We ran HSE06@PBE on a 2D sheet of In2SeS and found that its calculated direct gap E_g,dir is 2.283 eV. We ran HSE06@PBE on NaBrF2 [R-3m] and found that its calculated direct gap E_g,dir is 4.753 eV. We ran PBE+D3(BJ) on trigonal TiSnS4 [P-3m1, no. 164] (at 2 GPa) (remark: doubtful: the gap is so narrow that the bands may be crossed or inverted) and found that its calculated direct gap E_g,dir is 0.358 eV. When trigonal Ga4SeS3 [P3m1, no. 156] is calculated with LDA, the calculated direct gap E_g,dir is 1.150 eV. When tetragonal YSc2GaN4 [I-4m2, no. 119] is calculated with PBEsol, the calculated direct gap E_g,dir is 0.520 eV. When rhombohedral SnGeO4 [R-3m, no. 166] is calculated with HSE06@PBE, the calculated direct gap E_g,dir is 3.968 eV. When quartz-type GeO2 (-2% biaxial strain in the (10-10) plane) is calculated with HSE06@PBE, the calculated direct gap E_g,dir is 5.121 eV. Experiment gives unstrained GeO2 (hexagonal, quartz type, P3121) a band gap of 6.6 eV. We ran PBE on rhombohedral CdZrO3 [R3c, no. 161] and found that its calculated direct gap E_g,dir is 2.673 eV. When tetragonal SMoO6 [P42_12, no. 90] is calculated with HSE06, the calculated direct gap E_g,dir is 1.130 eV. We ran GW (G0W0 from PBE) on triclinic CsSrBr3 [P1, no. 1] (at 2 GPa) and found that its calculated direct gap E_g,dir is 6.600 eV. We ran LDA (VWN) on cubic ZrS2 [Pa-3, no. 205] (remark: doubtful: the gap is so narrow that the bands may be crossed or inverted) and found that its calculated direct gap E_g,dir is 0.312 eV. When orthorhombic TaNbO5 [Pmm2, no. 25] (-1% biaxial strain in the (100) plane) is calculated with HSE06@PBE, the calculated direct gap E_g,dir is 4.527 eV.